Relaxed structures from a DFT study of an N vacancy near the interface of Si3N4 on GaN(1-100)

They can include metastable forms and reference structures, such as a clean host or a free molecule. Learned potentials proposed many of the starting structures, and made any amorphous part.

A periodic cell (Ga80H18N149Si50, charge +1), relaxed in r2SCAN:
297
Lattice="12.7344 0 0 0 10.3688 0 -0.7444 -0.0573 24.4299" pbc="T T T"
H 7.709 9.913 -0.002
Ga 4.694 2.415 0.44
Ga 7.789 2.589 0.447
Ga 10.938 2.44 0.52
N 4.565 4.46 0.527
N 1.431 9.606 0.628
Ga 1.455 2.521 0.658
N 1.289 4.564 0.706
N 7.69 4.606 0.708
N 10.844 9.69 0.697
N 10.829 4.46 0.761
Ga 1.27 7.69 0.918
Ga 10.831 7.729 0.931
Ga 4.56 7.755 0.937
N 4.729 9.695 0.864
Ga 7.717 7.717 0.963
N 7.768 9.654 0.984
N 9.339 1.952 1.544
Ga 2.961 5.144 1.476
Ga 12.536 10.335 1.52
N 12.541 1.921 1.558
N 3.094 1.96 1.61
N 6.252 1.991 1.58
Ga 3.03 10.347 1.643
Ga 9.355 0.015 1.738
Ga 6.109 5.133 1.687
Ga 9.276 5.139 1.743
Ga 12.436 5.15 1.695
Ga 6.221 0.056 1.798
N 2.913 7.058 1.774
N 6.103 7.065 1.842
N 9.281 7.077 1.883
N 12.413 7.104 1.854
Ga 12.516 2.539 3.432
Ga 3.029 2.586 3.448
Ga 9.337 2.556 3.443
N 12.529 9.727 3.428
Ga 6.186 2.569 3.451
N 6.105 4.51 3.512
N 12.503 4.495 3.517
N 2.974 9.7 3.474
N 9.3 4.497 3.553
Ga 2.935 7.741 3.578
Ga 6.128 7.753 3.622
Ga 9.307 7.757 3.65
Ga 12.468 7.771 3.621
N 6.16 9.716 3.593
N 9.354 9.718 3.556
Ga 1.378 -0.011 4.382
N 7.758 1.936 4.411
N 10.938 1.932 4.392
N 1.412 1.963 4.364
N 4.585 1.953 4.41
Ga 4.547 10.354 4.444
Ga 10.958 10.351 4.43
Ga 4.537 5.149 4.454
Ga 10.897 5.15 4.472
Ga 1.317 5.161 4.461
Ga 7.714 5.16 4.472
N 1.354 7.096 4.485
N 4.51 7.092 4.493
N 7.706 7.107 4.53
N 10.901 7.102 4.536
Ga 7.762 10.356 4.476
Ga 1.386 2.557 6.25
N 1.373 9.71 6.223
Ga 4.571 2.568 6.277
Ga 7.748 2.567 6.274
Ga 10.931 2.556 6.263
N 1.381 4.511 6.268
N 4.539 4.519 6.275
N 7.716 4.515 6.292
N 10.91 4.506 6.297
Ga 1.361 7.753 6.32
Ga 4.535 7.755 6.329
Ga 7.719 7.754 6.348
N 4.54 9.71 6.265
N 7.75 9.706 6.285
N 10.95 9.701 6.264
Ga 10.901 7.746 6.351
Ga 6.148 -0.014 7.17
N -0.199 1.921 7.185
N 2.972 1.935 7.187
N 6.154 1.941 7.208
N 9.343 1.925 7.193
Ga 9.307 5.144 7.233
Ga 12.503 5.143 7.214
Ga 2.963 5.163 7.225
Ga 6.141 5.166 7.232
N 2.946 7.112 7.225
N 6.12 7.116 7.242
N 9.303 7.096 7.246
N 12.508 7.095 7.219
Ga -0.199 10.335 7.194
Ga 2.948 10.349 7.185
Ga 9.351 10.34 7.179
Ga 2.98 2.583 9.044
N -0.211 4.486 9.034
N -0.184 9.682 9.023
N 2.956 9.713 9.01
N 6.148 9.725 8.974
N 9.342 9.68 8.983
Ga -0.194 2.534 9.056
Ga 6.162 2.592 9.073
Ga 9.343 2.552 9.055
N 2.981 4.532 9.055
N 6.14 4.535 9.059
N 9.29 4.5 9.063
Ga -0.246 7.728 9.051
Ga 9.282 7.727 9.083
Ga 2.949 7.759 9.057
Ga 6.129 7.771 9.082
Ga 4.565 0.034 9.875
Ga 7.754 -0.018 9.877
N 10.888 7.046 9.936
N 1.348 7.092 9.945
Ga 10.932 10.289 9.913
N 1.416 1.909 9.991
N 7.759 1.945 9.996
N 10.946 1.875 9.967
N 4.553 1.992 10.008
Ga 1.375 5.134 9.971
Ga 10.906 5.094 9.956
Ga 4.575 5.177 10.023
Ga 7.707 5.156 10.048
N 4.531 7.128 9.981
N 7.691 7.106 10.036
Ga 1.393 10.324 9.999
N 7.756 9.684 11.639
N 4.613 9.779 11.642
N 10.945 9.584 11.688
Ga 1.457 2.523 11.84
Ga 10.974 2.455 11.83
N 10.9 4.397 11.753
N 1.404 4.468 11.786
Ga 10.829 7.643 11.763
Ga 1.292 7.735 11.754
Ga 4.486 7.822 11.786
Ga 7.799 2.597 11.865
Ga 4.564 2.674 11.878
N 7.658 4.548 11.904
N 4.607 4.62 11.883
Ga 7.649 7.761 11.9
N 1.429 9.692 11.854
Ga 6.224 0.05 12.546
N 6.173 1.971 12.65
N -0.305 6.961 12.631
Ga 9.358 10.145 12.623
Ga -0.238 4.962 12.712
N 2.853 7.104 12.703
N 9.382 1.735 12.789
N -0.098 1.848 12.751
Ga 9.332 4.961 12.791
Ga 2.94 5.17 12.768
N 9.269 6.943 12.766
Ga -0.232 10.244 12.755
Ga 3.136 10.336 12.768
N 6 7.371 12.934
N 3.033 1.929 12.977
Ga 6.121 5.303 13.046
H 6.164 2.148 13.657
N 3.84 9.172 14.144
H 11.953 9.883 14.136
Si 2.669 7.987 14.229
N 8.962 9.204 14.21
N -0.314 4.041 14.35
Si -0.298 7.422 14.299
N 9.299 3.885 14.371
N 3.165 4.349 14.416
Si 9.279 7.547 14.445
Si 5.453 8.562 14.361
N 6.368 9.978 14.373
Si 9.58 2.194 14.512
Si -0.107 2.38 14.461
Si 2.912 2.663 14.649
N 1.056 8.455 14.612
N 6.022 5 14.992
N 10.882 7.516 14.964
N 11.166 1.776 15.128
Si 7.873 10.047 15.188
N 1.401 2.146 15.394
N 0.29 6.285 15.414
Si 4.477 4.424 15.522
N 8.427 6.328 15.494
H 11.169 0.856 15.554
N 8.577 1.236 15.628
N 2.876 7.148 15.687
N 4.275 2.652 15.802
Si -0.359 4.825 15.849
N 5.574 7.578 15.754
Si 9.181 4.687 15.856
Si 6.766 6.314 16.034
H 10.938 7.291 15.951
Si 1.274 7.442 16.091
H 7.328 3.52 16.444
N 10.779 4.852 16.516
N 7.685 9.05 16.549
Si 4.194 7.115 16.688
H 6.708 8.815 16.695
N 2.23 0.108 16.89
N 8.248 3.567 16.882
N 4.263 5.371 16.985
Si 1.619 1.755 17.137
H 1.59 4.871 17.113
N 0.648 4.51 17.234
Si 8.646 1.89 17.297
Si 4.428 2.237 17.466
N 0.794 8.018 17.568
H 9.907 9.769 17.573
Si 1.038 9.72 17.844
N 6.615 6.259 17.896
Si 8.533 9.469 17.948
N 12.044 9.949 17.938
N 4.787 0.596 18.027
N 2.851 2.517 18.139
Si 10.864 5.344 18.125
N 3.844 8.097 18.078
Si 3.431 9.841 18.095
N 5.623 3.288 18.237
Si 5.375 5.09 18.245
N 7.741 0.669 18.311
N 0.235 2.005 18.267
N 10.098 2.12 18.277
N 10.903 7.038 18.304
Si 12.081 8.214 18.465
Si 11.5 1.052 18.699
Si 0.371 3.705 18.721
H 2.323 6.201 18.865
Si 6.212 0.272 19.028
N 9.332 5.134 18.978
N 8.461 8.081 18.966
N 11.578 4.224 19.247
N 2.087 9.849 19.234
Si 6.86 7.508 19.274
Si 9.962 3.523 19.409
Si 9.537 6.843 19.388
Si 3.419 7 19.407
N 6.041 9.003 19.416
N 4.759 5.85 19.702
Si 5.797 2.772 19.904
Si 2.763 2.882 19.856
N 1.571 4.165 19.918
H 7.508 4.356 19.893
N -0.149 8.364 20.078
H 5.313 8.926 20.122
N 11.047 0.459 20.362
N 6.018 1.175 20.511
N 4.315 3.266 20.508
Si 1.482 8.928 20.511
N 6.958 3.845 20.589
N 2.825 7.837 20.813
N 9.454 2.834 20.936
H 12.08 3.337 20.949
N 2.109 1.81 20.999
N 9.976 6.886 21.011
N 6.883 7.213 21.004
Si 4.783 4.801 21.105
H 10.696 6.186 21.208
Si 11.872 9.506 21.165
H 2.74 1.099 21.339
H 7.07 6.261 21.286
Si 1.751 4.977 21.456
Si 10.62 1.707 21.556
N -0.636 2.534 21.571
N 0.696 9.781 21.807
Si 8.027 3.235 21.876
N 3.351 5.227 21.872
Si 0.962 2.317 22.155
Si 5.889 1.01 22.292
N 1.15 6.389 22.347
Si 9.786 7.827 22.387
Si 6.935 8.262 22.436
H 11.563 3.885 22.479
Si 2.615 7.447 22.496
N 10.982 9.059 22.538
N 8.512 9.03 22.647
N 1.225 3.917 22.67
N 5.577 4.843 22.692
N 5.737 9.583 22.671
N 7.119 2.103 22.908
N 8.445 4.603 22.864
N 11.448 4.832 22.873
N 2.687 9.175 23.115
N 10.14 1.321 23.2
N 4.43 1.254 23.306
Si 0.324 5.198 23.409
Si 4.074 5.294 23.421
Si 9.831 10.02 23.385
Si 1.215 10.072 23.381
Si 6.989 5.334 23.527
Si 4.182 9.921 23.529
N 1.03 1.383 23.571
Si 9.948 5.157 23.583
N 9.896 6.82 23.737
N 3.717 6.913 23.699
N 6.887 7.03 23.652
H 0.034 6.801 24.096

A periodic cell (Ga80H18N149Si50, charge +1), relaxed in HSE06:
297
Lattice="12.7344 0 0 0 10.3688 0 -0.7444 -0.0573 24.4299" pbc="T T T"
Ga 4.696 2.413 0.441
Ga 7.79 2.593 0.445
Ga 10.936 2.438 0.518
N 4.57 4.461 0.52
N 1.436 9.611 0.627
Ga 1.458 2.521 0.655
N 1.294 4.57 0.7
N 7.691 4.609 0.703
N 10.847 9.693 0.693
N 10.832 4.46 0.756
Ga 1.275 7.693 0.912
Ga 10.834 7.73 0.925
Ga 4.562 7.759 0.932
N 4.729 9.697 0.86
Ga 7.72 7.716 0.96
N 7.769 9.653 0.98
N 9.338 1.952 1.542
Ga 2.968 5.156 1.453
Ga 12.539 10.337 1.517
N 12.543 1.924 1.554
N 3.095 1.962 1.608
N 6.254 1.992 1.578
Ga 3.031 10.348 1.638
Ga 9.356 0.014 1.733
Ga 6.111 5.136 1.682
Ga 9.28 5.141 1.736
Ga 12.439 5.154 1.688
Ga 6.223 0.055 1.792
N 2.917 7.062 1.771
N 6.104 7.067 1.839
N 12.418 7.107 1.848
N 9.285 7.079 1.879
Ga 12.518 2.541 3.428
Ga 3.029 2.576 3.447
Ga 6.186 2.57 3.449
Ga 9.339 2.556 3.441
N 12.531 9.729 3.424
N 6.107 4.512 3.506
N 9.302 4.499 3.546
N 12.506 4.498 3.51
N 2.976 9.702 3.471
Ga 2.938 7.741 3.575
Ga 6.131 7.754 3.619
Ga 9.31 7.757 3.646
Ga 12.47 7.771 3.616
N 6.161 9.718 3.588
N 9.355 9.72 3.552
N 7.759 1.938 4.409
N 10.94 1.934 4.389
N 1.412 1.963 4.362
N 4.586 1.953 4.408
Ga 1.379 10.357 4.381
Ga 4.55 10.353 4.443
Ga 10.96 10.352 4.427
Ga 10.898 5.149 4.467
Ga 1.312 5.164 4.461
Ga 4.546 5.152 4.454
Ga 7.717 5.159 4.468
N 1.356 7.098 4.482
N 4.513 7.093 4.491
N 7.709 7.107 4.527
N 10.904 7.103 4.532
Ga 7.763 10.356 4.473
Ga 1.387 2.557 6.248
N 1.375 9.711 6.222
Ga 4.572 2.568 6.275
Ga 7.75 2.567 6.272
Ga 10.934 2.555 6.261
N 1.382 4.512 6.265
N 4.541 4.52 6.273
N 7.719 4.516 6.289
N 10.912 4.507 6.293
Ga 10.904 7.745 6.348
Ga 1.363 7.753 6.318
Ga 4.538 7.755 6.328
Ga 7.721 7.753 6.346
N 4.542 9.711 6.263
N 7.752 9.707 6.283
N 10.951 9.702 6.261
Ga 6.15 -0.015 7.169
N -0.197 1.922 7.184
N 2.973 1.936 7.186
N 6.155 1.942 7.206
N 9.345 1.926 7.191
Ga 9.31 5.143 7.232
Ga 12.505 5.141 7.214
Ga 2.964 5.163 7.223
Ga 6.143 5.164 7.232
N 2.948 7.113 7.223
N 6.123 7.116 7.242
N 9.306 7.096 7.244
N 12.51 7.095 7.218
Ga -0.198 10.335 7.193
Ga 2.95 10.348 7.184
Ga 9.353 10.339 7.177
Ga 2.981 2.582 9.044
N -0.21 4.485 9.034
N -0.182 9.682 9.022
N 2.959 9.712 9.008
N 6.149 9.724 8.973
N 9.344 9.68 8.981
Ga -0.192 2.533 9.056
Ga 6.163 2.59 9.073
Ga 9.346 2.551 9.054
N 2.982 4.532 9.053
N 6.142 4.535 9.059
N 9.293 4.5 9.063
Ga -0.244 7.726 9.052
Ga 9.284 7.725 9.083
Ga 2.951 7.757 9.057
Ga 6.131 7.769 9.083
Ga 4.566 0.032 9.875
Ga 7.756 -0.019 9.875
N 10.89 7.046 9.939
N 1.35 7.093 9.947
Ga 10.934 10.288 9.913
N 1.417 1.908 9.992
N 7.761 1.944 9.994
N 10.948 1.875 9.968
N 4.554 1.991 10.007
Ga 1.376 5.133 9.971
Ga 10.908 5.093 9.957
Ga 4.576 5.175 10.023
Ga 7.709 5.153 10.049
N 4.532 7.127 9.983
N 7.693 7.105 10.036
Ga 1.396 10.322 9.998
N 7.758 9.682 11.637
N 4.614 9.777 11.642
N 10.947 9.584 11.688
Ga 1.459 2.521 11.843
Ga 10.974 2.455 11.832
N 10.901 4.397 11.754
N 1.405 4.466 11.787
Ga 10.832 7.641 11.767
Ga 1.295 7.733 11.759
Ga 4.485 7.822 11.79
Ga 7.799 2.593 11.864
Ga 4.565 2.669 11.879
N 7.658 4.545 11.905
N 4.609 4.615 11.882
Ga 7.653 7.761 11.901
N 1.433 9.69 11.854
Ga 6.226 0.043 12.546
N 6.174 1.964 12.647
N -0.301 6.959 12.634
Ga 9.359 10.143 12.621
Ga -0.236 4.96 12.714
N 2.855 7.098 12.703
N 9.382 1.734 12.788
N -0.096 1.849 12.753
Ga 9.332 4.956 12.792
Ga 2.943 5.164 12.766
N 9.27 6.939 12.765
Ga -0.229 10.243 12.75
Ga 3.138 10.331 12.769
N 6.002 7.368 12.934
N 3.033 1.926 12.98
Ga 6.12 5.299 13.045
H 6.167 2.139 13.652
N 3.846 9.159 14.134
H 11.964 9.867 14.138
Si 2.674 7.977 14.229
N 8.962 9.194 14.202
Si -0.297 7.42 14.302
N 9.301 3.879 14.372
N -0.311 4.044 14.353
N 3.173 4.345 14.414
Si 9.277 7.539 14.444
Si 5.458 8.551 14.354
N 6.374 9.967 14.37
Si 9.583 2.19 14.51
Si -0.105 2.383 14.461
N 1.061 8.447 14.613
Si 2.911 2.664 14.652
N 6.019 4.998 14.991
N 10.881 7.505 14.962
N 11.168 1.773 15.119
Si 7.88 10.038 15.184
N 1.4 2.148 15.397
N 0.287 6.289 15.426
H 11.173 0.852 15.539
Si 4.477 4.424 15.527
N 8.422 6.317 15.487
N 8.586 1.225 15.625
N 2.878 7.149 15.692
N 4.268 2.657 15.811
N 5.577 7.576 15.753
Si 9.178 4.68 15.856
Si -0.365 4.826 15.852
H 10.938 7.267 15.944
Si 6.761 6.306 16.031
Si 1.276 7.448 16.096
H 7.326 3.518 16.46
N 10.774 4.853 16.517
N 7.698 9.04 16.543
Si 4.198 7.118 16.692
H 6.726 8.783 16.674
N 2.222 0.112 16.904
N 8.253 3.555 16.881
N 4.266 5.375 16.986
Si 1.614 1.758 17.139
H 1.573 4.872 17.124
N 0.635 4.504 17.238
Si 8.649 1.878 17.291
Si 4.416 2.244 17.474
N 0.792 8.025 17.572
H 9.905 9.778 17.599
N 6.611 6.259 17.891
Si 8.526 9.466 17.95
Si 1.033 9.724 17.861
N 12.039 9.947 17.948
N 4.775 0.607 18.036
N 2.841 2.524 18.142
Si 10.864 5.337 18.128
N 3.842 8.103 18.078
Si 3.425 9.847 18.101
N 5.617 3.292 18.24
Si 5.375 5.093 18.246
N 7.732 0.666 18.3
N 0.233 1.997 18.27
N 10.094 2.11 18.281
N 10.907 7.031 18.316
Si 12.078 8.213 18.47
Si 11.496 1.049 18.706
Si 0.364 3.696 18.722
H 2.339 6.187 18.863
Si 6.205 0.277 19.023
N 9.333 5.129 18.977
N 8.455 8.074 18.963
N 11.571 4.211 19.245
N 2.087 9.849 19.242
Si 6.852 7.508 19.27
Si 9.956 3.515 19.407
Si 9.532 6.837 19.388
Si 3.423 7.002 19.405
N 6.037 9.007 19.403
N 4.774 5.862 19.704
Si 5.788 2.772 19.904
Si 2.754 2.887 19.857
N 1.562 4.169 19.919
H 7.5 4.352 19.894
N -0.15 8.372 20.081
H 5.329 8.932 20.126
N 11.053 0.468 20.367
N 6.015 1.179 20.51
N 4.307 3.274 20.505
Si 1.48 8.925 20.515
N 6.947 3.848 20.59
N 2.819 7.831 20.81
N 9.444 2.829 20.934
H 12.074 3.329 20.942
N 2.102 1.815 20.996
N 9.965 6.883 21.011
N 6.879 7.23 21.003
Si 4.788 4.806 21.101
H 10.675 6.178 21.216
Si 11.873 9.512 21.166
H 2.731 1.104 21.336
H 7.014 6.273 21.29
Si 1.754 4.976 21.458
Si 10.615 1.71 21.559
N -0.645 2.543 21.583
N 0.695 9.775 21.813
Si 8.019 3.234 21.875
N 3.355 5.239 21.866
Si 0.957 2.317 22.153
Si 5.887 1.012 22.293
N 1.156 6.381 22.354
Si 9.778 7.828 22.384
Si 6.935 8.267 22.438
H 11.568 3.898 22.471
Si 2.618 7.437 22.492
N 10.972 9.061 22.529
N 1.229 3.916 22.668
N 5.579 4.85 22.685
N 8.511 9.03 22.654
N 5.741 9.591 22.675
N 7.112 2.107 22.909
N 8.446 4.599 22.864
N 11.452 4.84 22.875
N 2.69 9.171 23.112
N 10.131 1.321 23.2
N 4.43 1.253 23.306
Si 0.328 5.192 23.407
Si 4.079 5.297 23.416
Si 9.829 10.019 23.383
Si 1.222 10.073 23.382
Si 6.993 5.335 23.522
Si 4.184 9.921 23.527
N 1.035 1.383 23.568
Si 9.949 5.158 23.58
N 6.886 7.031 23.647
N 9.89 6.82 23.733
N 3.716 6.913 23.699
H 0.032 6.821 24.082
H 6.963 9.849 24.424

A periodic cell (Ga80H18N149Si50, net moment 1 μB), relaxed in HSE06:
297
Lattice="12.7344 0 0 0 10.3688 0 -0.7444 -0.0573 24.4299" pbc="T T T"
Ga 4.698 2.397 0.423
Ga 10.944 2.435 0.531
Ga 7.787 2.589 0.454
N 4.589 4.431 0.486
Ga 1.457 2.502 0.639
N 1.435 9.568 0.616
N 1.276 4.547 0.679
N 7.688 4.604 0.71
N 10.849 9.687 0.692
N 10.837 4.457 0.767
Ga 1.299 7.64 0.928
Ga 4.547 7.705 0.945
Ga 10.843 7.721 0.931
N 4.743 9.649 0.852
Ga 7.715 7.707 0.964
N 7.771 9.647 0.981
N 3.104 1.88 1.538
N 9.34 1.95 1.544
Ga 12.55 10.324 1.518
N 12.546 1.913 1.558
N 6.253 1.984 1.577
Ga 2.97 4.988 1.574
Ga 3.039 10.306 1.618
Ga 9.357 0.011 1.734
Ga 6.088 5.118 1.692
Ga 9.28 5.141 1.743
Ga 12.461 5.143 1.71
Ga 6.218 0.046 1.789
N 2.921 6.984 1.795
N 6.109 7.054 1.845
N 9.287 7.08 1.88
N 12.42 7.101 1.858
Ga 3.036 2.647 3.334
Ga 6.164 2.588 3.449
Ga 9.339 2.567 3.443
Ga 12.542 2.563 3.434
N 12.533 9.738 3.425
N 6.048 4.529 3.532
N 12.561 4.518 3.542
N 2.976 9.696 3.46
N 9.301 4.509 3.557
Ga 2.935 7.733 3.582
Ga 6.125 7.758 3.621
Ga 9.31 7.759 3.649
Ga 12.476 7.776 3.624
N 6.158 9.729 3.588
N 9.356 9.726 3.555
N 1.44 1.986 4.344
Ga 1.392 0.01 4.368
Ga 4.537 0.006 4.429
Ga 10.965 -0.003 4.421
N 10.946 1.949 4.388
N 4.558 1.976 4.387
N 7.752 1.952 4.406
Ga 7.758 0 4.467
Ga 1.452 5.187 4.498
Ga 4.421 5.179 4.494
Ga 7.687 5.165 4.464
Ga 10.929 5.156 4.466
N 1.343 7.142 4.503
N 4.523 7.133 4.508
N 7.708 7.116 4.529
N 10.902 7.111 4.536
Ga 1.394 2.577 6.234
N 1.376 9.738 6.224
Ga 4.563 2.586 6.258
Ga 7.745 2.582 6.267
Ga 10.936 2.571 6.257
N 1.366 4.523 6.324
N 4.55 4.531 6.323
N 7.716 4.529 6.294
N 10.91 4.521 6.301
Ga 1.36 7.777 6.322
Ga 4.537 7.778 6.33
Ga 7.718 7.764 6.343
Ga 10.904 7.757 6.346
N 4.54 9.737 6.263
N 7.75 9.72 6.282
N 10.951 9.716 6.261
Ga -0.197 -0.016 7.188
Ga 2.95 0 7.182
Ga 6.146 0.002 7.163
Ga 9.352 -0.016 7.171
N -0.196 1.936 7.182
N 9.344 1.939 7.19
N 2.973 1.952 7.191
N 6.151 1.956 7.203
Ga 2.961 5.172 7.24
Ga 6.141 5.177 7.238
Ga 9.308 5.156 7.224
Ga 12.502 5.155 7.222
N 2.947 7.13 7.233
N 6.124 7.133 7.25
N 9.304 7.11 7.247
N 12.505 7.113 7.229
Ga -0.193 2.548 9.049
Ga 2.98 2.598 9.04
Ga 9.344 2.565 9.048
N -0.183 9.697 9.024
N 2.958 9.726 9.013
N 6.148 9.739 8.975
N 9.343 9.693 8.982
Ga 6.16 2.605 9.064
N -0.219 4.499 9.052
N 2.981 4.546 9.079
N 6.146 4.548 9.073
N 9.291 4.513 9.065
Ga -0.247 7.74 9.053
Ga 9.283 7.738 9.08
Ga 2.95 7.77 9.058
Ga 6.131 7.783 9.082
Ga 4.566 0.045 9.874
Ga 7.754 -0.007 9.872
N 10.887 7.06 9.945
Ga 10.933 10.301 9.909
N 1.416 1.921 9.995
N 10.946 1.888 9.968
N 4.553 2.003 10.01
N 7.759 1.956 9.994
Ga 1.371 5.145 9.977
Ga 10.903 5.105 9.96
Ga 4.577 5.187 10.027
N 1.347 7.106 9.954
N 4.533 7.14 9.989
N 7.693 7.118 10.042
Ga 1.395 10.335 9.995
Ga 7.71 5.165 10.05
N 7.757 9.693 11.638
N 4.614 9.788 11.645
N 10.946 9.595 11.688
Ga 1.457 2.532 11.841
Ga 10.972 2.466 11.828
N 10.897 4.407 11.761
N 1.402 4.476 11.796
Ga 1.294 7.743 11.76
Ga 10.831 7.652 11.768
Ga 4.485 7.832 11.79
Ga 7.797 2.603 11.859
Ga 4.565 2.678 11.876
N 4.609 4.625 11.891
N 7.658 4.555 11.911
Ga 7.652 7.771 11.9
N 1.433 9.7 11.856
Ga 6.225 0.053 12.548
N 6.173 1.974 12.649
N -0.304 6.969 12.639
Ga 9.358 10.153 12.62
Ga -0.239 4.968 12.717
N 2.854 7.107 12.706
Ga -0.231 10.253 12.747
Ga 3.137 -0.029 12.769
N 9.38 1.743 12.788
N -0.098 1.857 12.753
Ga 9.329 4.964 12.796
Ga 2.942 5.172 12.77
N 9.269 6.947 12.769
N 6.002 7.377 12.937
N 3.032 1.934 12.981
Ga 6.12 5.306 13.046
H 6.167 2.152 13.653
N 3.846 9.168 14.139
H 11.972 9.873 14.138
Si 2.674 7.984 14.232
N 8.965 9.201 14.202
Si -0.298 7.426 14.306
N 9.299 3.883 14.374
N -0.312 4.046 14.355
N 3.17 4.35 14.419
Si 9.278 7.545 14.447
Si 5.458 8.556 14.355
N 6.374 9.972 14.373
Si 9.582 2.195 14.509
Si -0.106 2.386 14.46
N 1.061 8.449 14.619
Si 2.909 2.667 14.652
N 6.019 5 14.992
N 10.88 7.513 14.969
N 11.167 1.776 15.119
Si 7.881 10.042 15.185
N 1.4 2.147 15.396
N 0.286 6.29 15.426
H 11.172 0.858 15.542
Si 4.477 4.424 15.527
N 8.422 6.32 15.489
N 8.586 1.229 15.626
N 2.88 7.148 15.691
N 4.268 2.656 15.809
N 5.577 7.578 15.754
Si 9.177 4.682 15.858
Si -0.365 4.826 15.854
Si 6.76 6.307 16.032
H 10.936 7.271 15.95
Si 1.278 7.445 16.096
H 7.326 3.519 16.468
N 10.773 4.854 16.516
N 7.701 9.04 16.542
Si 4.199 7.116 16.692
H 6.728 8.784 16.673
N 2.22 0.107 16.905
N 8.255 3.556 16.884
N 4.268 5.373 16.986
Si 1.613 1.753 17.139
H 1.573 4.864 17.123
N 0.634 4.499 17.237
Si 8.651 1.878 17.294
Si 4.416 2.24 17.472
N 0.792 8.019 17.571
H 9.906 9.776 17.596
N 6.612 6.256 17.889
Si 1.033 9.718 17.863
N 12.039 9.942 17.945
N 4.775 0.601 18.031
Si 8.528 9.464 17.95
N 2.841 2.519 18.139
Si 10.86 5.335 18.128
N 3.842 8.098 18.078
Si 3.425 9.841 18.102
N 5.62 3.287 18.235
Si 5.377 5.088 18.246
N 7.732 0.664 18.297
N 0.233 1.991 18.27
N 10.096 2.107 18.282
N 10.902 7.028 18.31
Si 12.077 8.207 18.467
Si 11.497 1.041 18.711
Si 0.365 3.691 18.725
H 2.346 6.176 18.849
Si 6.205 0.272 19.021
N 9.333 5.126 18.979
N 8.458 8.071 18.961
N 11.571 4.211 19.24
N 2.088 9.838 19.241
Si 6.855 7.503 19.271
Si 9.958 3.511 19.412
Si 9.533 6.835 19.393
Si 3.423 6.992 19.405
N 6.038 9.001 19.397
N 4.776 5.854 19.702
Si 5.793 2.764 19.904
Si 2.754 2.88 19.858
N 1.565 4.162 19.914
H 7.509 4.341 19.893
N -0.151 8.357 20.074
H 5.348 8.93 20.138
N 11.046 0.449 20.363
N 6.015 1.168 20.506
N 4.311 3.265 20.497
Si 1.481 8.908 20.514
N 6.955 3.834 20.586
N 2.815 7.813 20.807
N 9.443 2.821 20.932
H 12.06 3.35 20.948
N 2.107 1.804 20.996
N 9.973 6.879 21.012
N 6.886 7.221 20.999
Si 4.784 4.797 21.1
H 10.675 6.167 21.222
Si 11.871 9.496 21.165
H 6.963 6.26 21.289
H 2.751 1.118 21.36
N -0.646 2.53 21.541
Si 1.749 4.964 21.463
Si 10.613 1.699 21.555
N 0.695 9.755 21.804
Si 8.019 3.225 21.881
N 3.352 5.216 21.864
Si 0.943 2.302 22.14
Si 5.888 0.994 22.294
N 1.156 6.367 22.356
Si 9.782 7.817 22.391
Si 6.943 8.255 22.441
H 11.555 3.893 22.466
Si 2.617 7.423 22.496
N 10.976 9.051 22.53
N 1.214 3.898 22.657
N 5.587 4.854 22.668
N 8.516 9.021 22.651
N 5.747 9.571 22.665
N 7.11 2.096 22.907
N 8.447 4.587 22.871
N 11.445 4.834 22.86
N 2.687 9.158 23.1
N 10.133 1.314 23.195
N 4.431 1.224 23.296
Si 0.324 5.177 23.421
Si 4.08 5.281 23.416
Si 9.834 10.012 23.386
Si 1.212 10.05 23.379
N 0.986 1.357 23.545
Si 6.993 5.325 23.528
Si 4.188 9.89 23.527
Si 9.953 5.147 23.59
N 6.895 7.021 23.649
N 9.893 6.811 23.737
N 3.73 6.903 23.686
H 0.017 6.783 24.095
H 6.968 9.842 24.425
